First-principles data

N12-SX predicts that the ZnSr2NAs(010) surface in P2_1/m, No. 11 (d_slab = 6.0 Å) has an electron affinity of 2.33 eV.

r2SCAN+SOC gives the (100) surface of RuCu5 in C2/m (7.7 Å film) a density of states within about 0.2 eV of the Fermi level of 0.530 states/eV per atom.

EAM (force field) predicts that Cu3Ag4Co in P3m1, No. 156 has a shear modulus (Hill average) of 35.54 GPa, a Young's modulus (Hill average) of 96.99 GPa, an elastic constant C11 of 172.2 GPa, an elastic constant C12 of 106.2 GPa, an elastic constant C13 of 82.38 GPa and an elastic constant C33 of 187.1 GPa.

HSE12s predicts that a Ge atom occupying a Cu lattice site (Ge_Cu) (site 1 of 2) in luzonite (Cu3AsS4) (1 out of 12) has a density of states within about 0.4 eV of the Fermi level of 0.084 states/eV per atom.

AM05 gives Ba substituting for Rb in Rb2PdH6 in Fm-3m (1 in 8) (remark: doubtful) a net spin moment of the cell of 0.001 μB and a largest spin moment on one atom of 0.000 μB.

WC gives the AlZnCa6(100) surface in I4/mmm, No. 139 (d_slab = 10.5 Å) (remark: doubtful: it includes the strain energy of another functional's geometry) a surface energy of 0.76 J/m².

HISS gives an isolated sheet of WSSe in Pm, No. 6 (1 ML) a mean electron mass of 0.30 electron masses.

DFT-PBEsol predicts that the LiKS(100) surface in P4/nmm, No. 129 (d_slab = 4.3 Å) has a surface energy of 0.37 J/m².

hybrid DFT (HSE06) gives BiLi2NaBr6 in R3, No. 146 a calculated widest gap near the Fermi level of 4.191 eV and a calculated gap between filled and empty levels of 4.191 eV.

PET-OMAD-S (machine-learned potential) predicts that the ZnYMgCa(110) surface in P4mm, No. 99 (d_slab = 5.0 Å) has a surface energy of 0.75 J/m².

AM05 predicts that a (100) film of SrZnAsF (about 8 Å thick, with Bi for the outermost As) has an ionization potential of 2.52 eV.

DFT-PBEsol gives the Ni2PtFe3(100) surface in Cmmm, No. 65 (d_slab = 5.4 Å) a density of states within about 0.2 eV of the Fermi level of 1.006 states/eV per atom, a spin polarisation near the Fermi level of -57.05 % and a largest spin moment on one atom of 3.030 μB.

r2SCAN+D3(BJ) gives a Ta atom occupying a vanadium lattice site (Ta_V) (site 2 of 3) in V5S8 in C2/m, No. 12 (1 out of 10) a density of states within about 0.4 eV of the Fermi level of 0.336 states/eV per atom, a spin polarisation near the Fermi level of 74.82 % and a largest spin moment on one atom of 1.972 μB.

r2SCAN+SOC gives the SnWF5(100) surface in C2/c, No. 15 (d_slab = 8.4 Å) (remark: doubtful: so small a gap may close between the k-points) a calculated band gap of 0.02 eV.

BEEF-vdW predicts that a neutral Ag interstitial in Au12AgZn3 in P4/mmm (32-atom cell) has a density of states within about 0.4 eV of the Fermi level of 0.265 states/eV per atom.

r2SCAN+SOC predicts that Cu substituting for Zn in La2Rh3Zn in R-3m (1 in 4) has a density of states within about 0.4 eV of the Fermi level of 0.476 states/eV per atom.